DFT results

At the HSE06 with spin–orbit coupling level, the interface of AlAs0.375P0.375Sb0.25 with GaP0.25Sb0.75, (001) orientation, at the in-plane lattice constant of InP shows an electron barrier from the first layer into the second of 0.277 eV, a hole barrier from the first layer into the second of -0.751 eV, a calculated first layer's gap of 1.33 eV and a calculated second layer's gap of 0.858 eV.

At the r2SCAN+rVV10 level, a cubic CsPbBr3(110)/hexagonal Al5C3N(0001) junction shows a work of separation of 0.274 J/m², a shortest distance across of 2.65 Å and an interface dipole of 0.0989 eV.

At the r2SCAN+rVV10 with HSE06 band edges level, the orthorhombic Si2N2O(110)/cubic BaS(100) interface shows a valence offset (film less substrate) of -1.52 eV and a conduction offset (film less substrate) of 2.07 eV.

At the r2SCAN+rVV10 level, Pbam PbZrO3(100) on Fd-3m Ge(110), fit 4 shows a work of separation of 0.806 J/m², a shortest distance across of 1.90 Å and an interface dipole of -0.854 eV.

At the r2SCAN+rVV10 with HSE06 band edges level, the cubic GaAs(110)/orthorhombic ZrGeTe4(010) interface shows a valence offset (film less substrate) of 0.0813 eV and a conduction offset (film less substrate) of 0.749 eV.

According to r2SCAN+rVV10 with HSE06 band edges, the chalcopyrite-type CuPN2(110)/cubic InP(110) interface has a valence offset (film less substrate) of -0.287 eV and a conduction offset (film less substrate) of 1.62 eV.

According to r2SCAN+rVV10, a chalcopyrite MgGeAs2(001)/cubic BaZrO3(100) junction has a work of separation of 1.15 J/m², a shortest distance across of 1.91 Å and an interface dipole of 4.11 eV.

At the r2SCAN+rVV10 level, a fcc Rh(111)/rhombohedral ZnPdF6(01-12) junction shows a shortest distance across of 1.98 Å and an interface dipole of -2.43 eV.

At the r2SCAN+rVV10 level, Fm-3m Rh(110) on I-42d CuAlS2(101), fit 2 (remark: this method failed a lab check: work of separation) shows a work of separation of 2.07 J/m².

According to r2SCAN+rVV10, F-43m AlP(111)B on P21 Te2O5(100), fit 3 has a work of separation of 2.52 J/m², a shortest distance across of 1.62 Å and an interface dipole of -2.03 eV.

At the r2SCAN+rVV10 level, a cubic LuRh2(111)/fcc Cu(111) junction shows a work of separation of 3.68 J/m², a shortest distance across of 2.60 Å and a contact potential of 0.309 eV.

According to r2SCAN+rVV10, a tetragonal BaWO4(112)/cubic Si(100) junction, fit 3 has a work of separation of 1.03 J/m², a shortest distance across of 1.74 Å and an interface dipole of -1.91 eV.

At the r2SCAN level, Pt3Zr on top of a-ZrO2 (remark: a learned potential made the glass; this method failed a lab check: effective work function on HfO₂) shows an effective work function of 4.55 eV.

According to r2SCAN, the (11-23) surface of MnFeGa (P63/mmc, #194) has a surface energy of 1.68 J/m².

At the r2SCAN level, GaSiO3 (I41/a, #88) shows a calculated band gap of 3.72 eV.

According to r2SCAN+rVV10, a cubic HfN(100)/pyrochlore Gd2Ti2O7(100) junction has a shortest distance across of 2.00 Å and an interface dipole of -2.70 eV.